At the r2SCAN with hybrid band edges level, a-Al0.8B0.2O1.5 on 4H-SiC (remark: a learned potential made the glass) shows a valence band step from Al0.8B0.2O1.5 to 4H-SiC of 3.17 eV.

According to dielectric-dependent PBE0, amorphous Ti0.7Sc0.3O1.59N0.18 on monolayer MoS2 (remark: a learned potential made the glass; this method failed its lab check) has a theoretical E_g of the dielectric of 4.103 eV.

At the r2SCAN+rVV10 level, tetragonal Hf2Si(101)/hexagonal GaN(10-10) shows a minimum interfacial distance of 2.09 Å and a dipole potential step across the interface of -0.52 eV.

According to r2SCAN+rVV10, P63/mcm Hf5Ge3(0001) on P6/mmm AlB2(0001) has a work of interfacial separation of 4.18 J/m², a minimum interfacial distance of 2.33 Å and a contact potential difference (CPD) of -2.83 eV.

According to r2SCAN+rVV10, ζ-Fe2N-type V2C(110)/tetragonal InGaP2(100) [zincblende (110)] (remark: this method failed a lab check: work of separation) has a work of interfacial separation of 4.02 J/m².

According to HSE06 + spin-orbit coupling, the interface of Al0.4375Ga0.5625As0.9375Sb0.0625 with GaAs, strained to GaAs (001) has a conduction band step from Al0.4375Ga0.5625As0.9375Sb0.0625 to GaAs of -0.342 eV, a valence band step from GaAs to Al0.4375Ga0.5625As0.9375Sb0.0625 of -0.119 eV, a theoretical band gap of Al0.4375Ga0.5625As0.9375Sb0.0625 of 1.765 eV and a theoretical band gap of GaAs of 1.304 eV.

According to r2SCAN+rVV10, tetragonal BaSrTi2O6(110) [perovskite (100)]/tetragonal PbTiO3(100) has a work of interfacial separation of 2.75 J/m², a minimum interfacial distance of 1.95 Å and a dipole potential step across the interface of -2.80 eV.

At the r2SCAN+rVV10 with HSE06 band edges level, wolframite-type ZnWO4(010) covered by TiAl3-type NbGa3(101) (remark: this method failed a lab check: a barrier's change between two metals on one substrate) shows an n-SBH of 0.28 eV and a p-SBH of 4.06 eV.

According to r2SCAN with HSE06 band edges, NiSi2 on InAlP2(110) (remark: this method failed a lab check: a barrier's change between two contacts on one III–V crystal; this method failed a lab check: a barrier's change between two nitrides or other such compounds on Si or Ge) has an n-SBH of 1.08 eV and a p-SBH of 1.15 eV.

According to r2SCAN with HSE06 band edges, the ZrN/Cd2SeTe(001) interface (remark: this method failed a lab check: a barrier's change between two contacts on one III–V crystal; this method failed a lab check: a barrier's change between two nitrides or other such compounds on Si or Ge) has an n-SBH of 0.32 eV and a p-SBH of 0.78 eV.

At the r2SCAN+rVV10 level, the HfO2(111) (baddeleyite structure)–Pb(111) interface (remark: this method failed a lab check: a work of adhesion's change between two substrates) shows a work of separation (WoS) of 0.44 J/m², a work of adhesion W_ad (at most 2γ_metal) of 0.44 J/m² and a wetting angle of 93 °.

At the r2SCAN+rVV10 with HSE06 band edges level, the cubic BeSe(110)/InSe(0001) (P6_3/mmc) interface shows a valence band step from InSe to BeSe of -0.57 eV and a conduction band step from InSe to BeSe of 1.64 eV.